Q: What does PBE+D3(BJ) give for trigonal Hf2SSe3 in P3m1, No. 156 (under uniaxial strain of +2.4% in the [11-20] direction)?
A: The average transverse strain is -0.444 %.

Task: estimate the DFT-LDA result for Sr2CuO4 in I4/mmm (+1.5% uniaxial strain along [001]).
Answer: average transverse strain -0.350 %